compound & symmetry & theory & result \\
\hline
SnONH & Pnma & Boltzmann equation in r2SCAN+rVV10 & share of the lattice thermal conductivity that is tunnelling between modes at 300 K by the Boltzmann equation in r2SCAN 0.75 %; ratio of the best direction's lattice thermal conductivity to the worst's at 300 K by the Boltzmann equation in r2SCAN 2.32; lattice thermal conductivity in r2SCAN with dispersion forces at 300 K in the worst direction 17.74 W/(m K); mean width of the phonons, as a share of their frequency, in r2SCAN with dispersion forces at 300 K 0.8 %; mean lattice thermal conductivity at 300 K by the Boltzmann equation in r2SCAN 25.72 W/(m K) \\
TlInSe$_{2}$ & R$\bar{3}$m & Boltzmann equation in r2SCAN+rVV10 & share of the lattice thermal conductivity that is tunnelling between modes at 300 K by the Boltzmann equation in r2SCAN 15.34 %; ratio of the best direction's lattice thermal conductivity to the worst's at 300 K by the Boltzmann equation in r2SCAN 1.43; lattice thermal conductivity in its worst direction at 300 K by the Boltzmann equation in r2SCAN 0.81 W/(m K); mean width of the phonons, as a share of their frequency, at 300 K by the Boltzmann equation in r2SCAN 5.97 %; mean lattice thermal conductivity at 300 K by the Boltzmann equation in r2SCAN 1.04 W/(m K) \\
ordered Ga$_{0.2}$Al$_{0.8}$Sb & Imm2 & Boltzmann equation in r2SCAN+rVV10 & share of the lattice thermal conductivity that is tunnelling between modes at 300 K by the Boltzmann equation in r2SCAN 0.46 %; ratio of the best direction's lattice thermal conductivity to the worst's at 300 K by the Boltzmann equation in r2SCAN 1.28; lattice thermal conductivity in its worst direction at 300 K by the Boltzmann equation in r2SCAN 32.62 W/(m K); mean width of the phonons, as a share of their frequency, at 300 K by the Boltzmann equation in r2SCAN 0.32 %; mean lattice thermal conductivity in r2SCAN with dispersion forces at 300 K 37.02 W/(m K) \\
Ge9O3N10 & P63 & Boltzmann equation in r2SCAN & share of the lattice thermal conductivity that is tunnelling between modes at 300 K by the Boltzmann equation in r2SCAN 2.67 %; ratio of the lattice thermal conductivity in r2SCAN at 300 K in the best direction to that in the worst 2.7; lattice thermal conductivity in r2SCAN at 300 K in the worst direction 15.76 W/(m K); mean width of the phonons, as a share of their frequency, in r2SCAN at 300 K 0.4 %; mean lattice thermal conductivity at 300 K by the Boltzmann equation in r2SCAN 24.82 W/(m K) \\